[r2SCAN] Nb3AlN2 (space group P63/mmc), -2% biaxial strain in the (0001) plane: electronic density of states near the Fermi level (within about 0.4 eV) = 0.599 states/eV per atom, energy relative to the unstrained structure = 4.441 meV atom⁻¹, mean in-plane stress (negative in compression) = 2.424 GPa
[r2SCAN+D3(BJ)] thiourea (thiocarbamide) phase VI, P = 3 GPa: volume per atom = 9.0 Å3/atom
[r2SCAN] monoclinic ordered In2.5Ga0.5AlNP3 (space group Cm), +2% uniaxial strain parallel to [001]: longest center-to-vertex distance in the In coordination polyhedron = 2.569 Å, average transverse strain = -0.516 %
[r2SCAN] monoclinic Li2CuTaS4 (lithium copper tantalum sulfide) (space group Pc): density = 3.885 g/cm3, average nearest-neighbour interatomic distance = 2.327 Å, unit cell dimension a = 6.338 Å, lattice parameter b = 6.663 Å, unit-cell edge length c = 10.05 Å, conventional unit cell angle β = 128.8 °
[r2SCAN] tetragonal MgSc2Fe intermetallic (space group P4/mmm), biaxial ε_∥ = -2%, (001) plane: volume per atom = 18.9 Å3/atom
[r2SCAN] Sc2AsTe (space group R-3m), +3% uniaxial strain along [11-20]: electronic density of states near the Fermi level (within about 0.2 eV) = 0.492 states/eV per atom, average Fermi velocity = 4.451 10⁵ m/s, energy relative to the unstrained structure = 7.279 meV atom⁻¹, σ_uniaxial (tensile > 0) = 3.302 GPa
[AM05] rhombohedral BaCoC2O6 (space group R-3m), ferromagnetically ordered (remark: doubtful: it includes the strain energy of another functional's geometry): formation enthalpy = -1.67 eV atom⁻¹
[HSE06] tetragonal Mo3Pt5 intermetallic (space group P4/mmm): electronic density of states near the Fermi level (within about 0.2 eV) = 0.500 states/eV per atom
[PBEsol] Ru4Ni3 (space group I4/mmm): volume per atom = 12.2 Å3/atom
[r2SCAN] rhombohedral Ca2Rh3Pt intermetallic (space group R-3m): formation enthalpy = -0.63 eV atom⁻¹
[PBEsol] orthorhombic ordered Ga0.625Al0.375Bi (space group Amm2): formation enthalpy = 0.08 eV atom⁻¹
[optB88-vdW] trigonal IrAgCu2Al4 intermetallic (space group P3m1), +0.8% uniaxial strain parallel to [0001]: electronic density of states near the Fermi level (within about 0.2 eV) = 0.230 states/eV per atom
[HSE06] Ca2AuO2Cl (space group R-3m), +1% biaxial strain in the (0001) plane: volume per atom = 19.3 Å3/atom
[HSE06] orthorhombic Cs3NbO4 (cesium niobium oxide) (space group Imm2), biaxial ε_∥ = -1.5%, (001) plane: computed smallest valence-to-conduction band gap at the same k-point = 4.805 eV, energy relative to the unstrained structure = 1.968 meV atom⁻¹, mean in-plane stress (negative in compression) = -0.679 GPa
[HSE06] trigonal Mg3Cd3S4Se2 (space group P3m1), biaxial ε_∥ = -1.5%, (0001) plane: unit cell dimension a = 4.096 Å, unit-cell edge length c = 20.50 Å, density = 3.882 g/cm3, average nearest-neighbour interatomic distance = 2.508 Å, minimum first-shell distance around Mg = 2.448 Å, longest center-to-vertex distance in the Mg coordination polyhedron = 2.572 Å
[PBEsol] TiAl5TaRe2 (space group Cm): formation enthalpy = -0.24 eV atom⁻¹